{"formula": "an O vacancy near the interface of amorphous Al2O3 on amorphous In3GaZn2O8", "case": "2.4 Å into the amorphous In3GaZn2O8 from interface 2, total charge +2, reaction: H in the O vacancy + H on a nearby anion → the vacancy + H2", "xc": "HSE06 + transition-state theory with a kT/h prefactor", "remark": "one path at one site in one model; not checked against measurements", "lg(k_f/s⁻¹), ZPE-corrected, at 125 °C": 0.4, "lg(k_f/s⁻¹), ZPE-corrected, at 400 °C": 5.8, "log10 of the ZPE-corrected reverse rate constant in s⁻¹ at 125 °C": 8.6, "log10 of the ZPE-corrected reverse rate constant in s⁻¹ at 400 °C": 10.6}
{"formula": "Al at the Σ3 [1-10] symmetric tilt grain boundary with (111) boundary plane in bcc Mo", "case": "substituted for Mo, areal solute concentration 5.82 atoms/nm²", "xc": "r2SCAN", "shortest Al–Mo interatomic distance [Å]": 2.84, "Bader partial charge on the Al solute [e]": 0.93, "increase in normal expansion over the pure, solute-free grain boundary [Å]": -0.07}
{"formula": "α-gallium oxide", "case": "H interstitial (H(i)), defects of charge +1, no scattering by free electrons or holes, mean over crystal directions", "xc": "r2SCAN + T-matrix and Boltzmann transport", "remark": "this method missed its lab check on dopants that give free carriers; the defect's scattering is probably a little low", "lattice heat conductivity for 1 × 10¹⁷ defects per cubic centimetre at 300 K [W m⁻¹ K⁻¹]": 16.3, "lattice component of the thermal conductivity at 300 K with 1 × 10¹⁸ defects per cm³ [W m⁻¹ K⁻¹]": 16.3, "κ_lat(300 K) at a defect concentration of 1×10¹⁹ cm⁻³ [W m⁻¹ K⁻¹]": 16.2, "300 K lattice thermal conductivity at a defect density of 1E20 cm-3 [W m⁻¹ K⁻¹]": 15.3, "lattice thermal conductivity at 300 K for a defect concentration of 1 × 10²¹ cm⁻³ [W m⁻¹ K⁻¹]": 11.2}
{"formula": "AlN(10-10), with one F on each top Al and one H on each top N, after replacing 3.2 N per nm² by 3 F each", "case": "A = 0.93 nm² per surface cell", "xc": "r2SCAN+rVV10", "remark": "a rebuilt layer, which a real surface needn't reach", "⟨q_Bader⟩, added F, CN_Al = 2 [e]": -0.92, "average F-Al distance for added F with 2 bonded Al neighbors [Å]": 1.815}
{"formula": "surface reaction between RhCl(CO)2* and BH2* giving Rh(CO)2* and BH2Cl* on rhodium (211)", "xc": "RPBE//rev-vdW-DF2", "remark": "this method puts whole depositions too far uphill", "reaction energy with each species adsorbed separately [eV]": 0.08}
{"formula": "reaction HCl* → Cl* + H* on Ni/Si-terminated NiSi(010) (axes b < a < c)", "xc": "rev-vdW-DF2", "Cl-H separation at the saddle point for the dissociating bond [Å]": 1.50, "abs(ν_imag) at the TS, rigid slab [cm^-1]": 567, "net Bader charge on the adsorbate in the activated complex [e]": -0.25, "ZPE(TS) − ZPE(reactant state) [eV]": -0.08}
{"formula": "an isolated pair of neutral Si and Au atoms", "case": "lowest electronic state found, relative to the separate atoms", "xc": "scalar-relativistic MP2", "remark": "not checked against measurements", "E_int at R = 1.8 Å [eV]": -0.847, "E_int at R = 2 Å [eV]": -2.784}
{"formula": "zinc-blende SiGe", "sg": "No. 216", "case": "Zn interstitial (Zn(i)), ordered-alloy cell, N↑ − N↓ equivalent to 0 μB with defect charge +2 and 1 μB with defect charge +1", "xc": "DD-r2SCAN + one-dimensional multiphonon theory with HSE06 coupling", "remark": "other routes probably dominate; such values missed their lab check badly, and real capture can be far faster", "hole-capture cross section of the +1 charge state at 300 K, direct multiphonon process [cm²]": 4.6e-19}
{"formula": "HfO2 in non-crystalline form", "case": "one Ne atom", "xc": "r2SCAN on r2SCAN+rVV10 geometries", "remark": "not checked against measurements; a learned potential made the glass; in some cells the gas only turns or shifts at the saddle, or a lower path may be missing, or a structure isn't fully relaxed", "median diffusion barrier over 5 cells (highest point on the lowest-barrier path through the glass, relative to the lowest-energy site) [eV]": 2.14}
{"formula": "cubic indium oxide", "case": "substitutional vanadium on the In site, indium site of C2 point symmetry, charge q = +2, scattering from mobile carriers omitted", "xc": "PBEsol (partly with r2SCAN force constants) + T-matrix and Boltzmann transport", "remark": "the same calculation in r2SCAN missed its lab check on dopants that give free carriers; the defect's scattering is probably a little low", "defect concentration giving Δκ_L/κ_L,0 = −10% at 300 K [cm^-3]": 5e+19}
{"formula": "the aqueous equilibrium [Ru(NH3)(H2O)5]²⁺ + NH3 ⇌ [Ru(NH3)2(H2O)4]²⁺ + H2O", "xc": "r2SCAN-D4/SMD//B3LYP-D4 with 12 explicit outer waters", "remark": "the same calculation in ωB97M-V/SMD missed its lab check; the method's mean absolute error on like measurements is 1.9 log units", "log10 of the association constant at 25 °C": 8.4}
{"formula": "the gas-phase reaction ZnClI → ZnI + Cl", "xc": "ωB97M-V//PBE0-D3(BJ) in PySCF", "bond dissociation enthalpy, ΔH_298 [kJ mol⁻¹]": 420.6}
{"formula": "silicon (111) surface with one OH bonded to every outermost atom", "case": "Hf atom (in Cl3Hf; bonded to 3 Cl, and to 3 O of the surface) of the adsorbed product of the step O-H* + HfCl4 → O-HfCl3* + HCl, adsorption density 0.87 nm⁻²", "xc": "HSE06 ΔSCF on r2SCAN+rVV10 geometries", "remark": "its lab check passed, but had no case like this; an idealized termination; its calibration, in a metal, may not carry over; the product may have lower forms; less sure, as electrons probably drifted into a level that the hole pulls down; less sure for a transition metal in a compound", "Hf 4f7/2 BE (vs. E_vac of the adsorbate-free surface, one-point calibration to experiment) [eV]": 21.40}
{"formula": "body-centered cubic vanadium", "case": "Fuchs–Sondheimer p = 0, no grain-boundary scattering, averaged over orientations", "xc": "RPBE + a Boltzmann size-effect model", "remark": "not checked against measurements; the mean free path is too short for Boltzmann transport to be reliable", "resistivity of a 5 nm wide square wire at 295 K [uOhm cm]": 32.3, "resistivity of a 10 nm wide square wire at 295 K [uOhm cm]": 28.9, "resistivity of a 20 nm wide square wire at 295 K [uOhm cm]": 27.2, "resistivity of a 50 nm wide square wire at 295 K [uOhm cm]": 26.3}
{"formula": "a free-standing (100) film of 3 cation layers cut from anatase (I41/amd) TiO2", "case": "bare", "xc": "one-shot HSE06 on r2SCAN+rVV10 orbitals and geometries", "remark": "not checked against measurements; it may have no barrier to the lower form; only metastable", "surface energy γ (mean of both faces) [J/m²]": 0.78}
{"formula": "AlB2-type niobium diboride", "sg": "No. 191", "case": "(10-10) surface orientation, [-12-10] transport direction, no grain boundaries, purely diffuse surface scattering", "xc": "r2SCAN + a Boltzmann size-effect model", "remark": "not checked against measurements; its bulk resistivity comes from a calculation that missed its lab check", "resistivity of a 5 nm wide square wire at 295 K [uOhm cm]": 21.8, "resistivity of a 10 nm wide square wire at 295 K [uOhm cm]": 15.7, "resistivity of a 20 nm wide square wire at 295 K [uOhm cm]": 12.6}
{"formula": "melt-quenched amorphous InGaZnO4 (quench rate 3 K/ps)", "case": "O atom (neighbours Ga at 1.82 Å (which has 4 O), Zn at 2.03 Å (4 O), In at 2.10 Å (6 O)), quenched structure 5, no defects", "xc": "HSE06 ΔSCF on r2SCAN geometries", "remark": "not checked against measurements; a learned potential made the glass", "O 1s binding energy relative to the average for oxygen in the defect-free film [eV]": -0.05}
{"formula": "Cu", "sg": "Fm-3m", "case": "free-standing 0.48 nm diameter [110] nanowire, 4 atoms per repeat, 300 K, current along the wire", "xc": "RPBE on rescaled r2SCAN geometries", "remark": "not checked against measurements", "Sharvin conductance at a Fermi-level offset of -0.2 eV [G₀]": 2.98, "Sharvin conductance at a Fermi-level offset of -0.1 eV [G₀]": 3.00, "Sharvin conductance at a Fermi-level offset of +0.1 eV [G₀]": 3.00, "Sharvin conductance at a Fermi-level offset of +0.2 eV [G₀]": 3.00}
{"formula": "aqueous oxidation of the Si-H bond of Si(OSiH3)3-H (a cluster model of silicon's native oxide) by H2O2 with HCl", "case": "3 extra explicit H2O, preassociated etchant at 1 mol/L, multistep oxidation", "xc": "ωB97M-V/C-PCM//B3LYP-D4", "remark": "this method missed its lab check; in ωB97M-V/SMD it lies below a neighboring minimum, so is no barrier from that side", "free energy of TS1 (Si–O formation with H transfer) relative to the isolated reactants at 25 °C [kJ mol⁻¹]": 88.4}
{"formula": "rutile TiO2 with 1 Ti replaced by Zr in a supercell of 8 formula units", "case": "film orientation (110), coherent with IrO2 substrate, space group P1, ideal rutile basis with a ≤ b", "xc": "r2SCAN+rVV10", "remark": "this method missed its lab check; for one orientation of the dopants; the cell is polar, so this may be a frozen ferroelectric's response; r2SCAN+rVV10 missed a lab check of how strain shifts anatase's soft mode; undoped rutile TiO2 comes out much too soft", "frequency of the a-polarised soft phonon [cm^-1]": 32, "frequency of the soft mode polarized along b [cm^-1]": 60, "frequency of the c-polarised soft phonon [cm^-1]": 32, "a-axis soft-mode contribution normalized to the a-axis ionic dielectric constant": 0.19, "ratio of the soft-mode dielectric strength to the ionic permittivity along b": 0.20, "fraction of the c-axis ionic permittivity due to the soft mode": 0.53}
{"formula": "wurtzite ZnO", "sg": "P63mc", "case": "Cu on Zn's site next to a vacancy of Zn, charge 0, spin 3/2, about C1 symmetry, nucleus: O with 3 Zn at 2.00 to 2.01 Å, 3.89 Å from the atom with the most spin", "xc": "HSE06", "remark": "sensitive to the k-mesh", "principal component of A(¹⁷O) with the smallest absolute value [MHz]": 23.7, "¹⁷O principal hyperfine coupling constant (middle by magnitude) [MHz]": 23.9, "oxygen-17 hyperfine interaction tensor eigenvalue farthest from zero [MHz]": -103, "A_iso^core(¹⁷O) [MHz]": 36.5}
{"formula": "baddeleyite (zirconia)", "case": "H interstitial (H(i)), spin-1/2 center with charge 0 and roughly C1 symmetry", "xc": "HSE06", "remark": "this charge is never the stable one", "combined contribution of all hydrogen atoms to the net spin magnetisation [electrons]": 0.01, "combined contribution of all oxygen atoms to the net spin magnetisation [electrons]": 0.30, "combined contribution of all zirconium atoms to the net spin magnetisation [electrons]": 0.69}
{"formula": "quartz (silica)", "sg": "No. 154", "case": "substitutional Nb on the Si site (Nb(Si)), lowest-energy structure taken separately for each charge", "xc": "DD-r2SCAN", "remark": "the supercell may bias an open shell's anisotropy; not checked against measurements", "minimum principal component of the elastic dipole tensor, charge state -1, Fermi level at the valence band maximum (positive for expansion) [eV]": 0.6, "elastic dipole tensor, middle principal component, q = -1, E_F at VBM, positive if the defect expands the lattice [eV]": 4.8, "largest eigenvalue of the defect force-dipole tensor at charge -1, with the Fermi level at the valence band edge (positive when the defect expands the lattice) [eV]": 9.8}
{"formula": "OSiO(ads) on Ru(10-15)", "xc": "optB88-vdW//rev-vdW-DF2", "remark": "the same calculation in rev-vdW-DF2 missed its lab check", "formation energy relative to H2O(g), SiH4(g) and H2(g) [eV]": -3.35}